Within HSE06, the Zr–Li complex (Zr_Ga–Li_Ga) in monoclinic gallium(III) oxide (charge +1, spin 1, on the Ga site with 4 O at a mean 1.84 Å and the Ga site with 6 O at a mean 2.00 Å, about C1 symmetry, nucleus: Li with 4 O at 1.82 to 1.95 Å, part of the defect, 1.95 Å from the atom with the most spin) is found to have a smallest-magnitude principal value of the ⁷Li hyperfine tensor of -0.74 MHz, an intermediate-magnitude principal value of the ⁷Li hyperfine tensor of -2.35 MHz and a largest-magnitude principal value of the ⁷Li hyperfine tensor of -6.34 MHz.